First-principles data

hybrid DFT (HSE06) gives La4C2Br5 (Immm) (r2SCAN-optimized geometry with lattice parameters a < b < c) (remark: without dispersion, so weakly bound layers or chains may lie too far apart) a ballistic conductance per unit area across the (001) plane of 0.0110 ×10¹⁵ S/m², a ballistic conductance per unit area across the (100) plane of 0.194 ×10¹⁵ S/m², a ballistic conductance per unit area across the (010) plane of 0.0497 ×10¹⁵ S/m², a ballistic conductance per unit area across the (110) plane of 0.175 ×10¹⁵ S/m², a ballistic conductance per unit area across the (101) plane of 0.190 ×10¹⁵ S/m² and a ballistic conductance per unit area across the (011) plane of 0.0454 ×10¹⁵ S/m².
scalar-relativistic r2SCAN predicts that an isolated pair of neutral S and Co atoms (lowest electronic state found, spin-unrestricted) has an expectation value of S² at a separation of 1.1 Å of 3.76, an expectation value of S² at a separation of 1.2 Å of 3.76, an expectation value of S² at a separation of 1.3 Å of 3.76, an expectation value of S² at a separation of 1.4 Å of 3.77, an expectation value of S² at a separation of 1.5 Å of 3.77 and an expectation value of S² at a separation of 1.6 Å of 3.77.
CCSD(T)//ωB97X-D3(BJ) predicts that the gas-phase ion-pair formation e⁻ + AlMe3(AsH3) → AlMe2(AsH3)⁺ + CH3⁻ + e⁻ (remark: not checked against measurements) has a 0 K thermochemical threshold energy of 8.79 eV.
RPBE gives the Cu-doped (11-24)[1-100] symmetric tilt GB in hcp Ru (solute coverage of one atom per 0.65 nm²) (remark: only its sign in r2SCAN was checked against measurements) a Rice-Wang embrittlement energy per solute atom, signed negative for embrittlers and positive for cohesion enhancers, solute at its lowest-energy site on either fracture surface of -0.96 eV.